Hf3Ta2Si3N [P63/mcm], (11-22) surface | r2SCAN meta-GGA | work function: 3.93 eV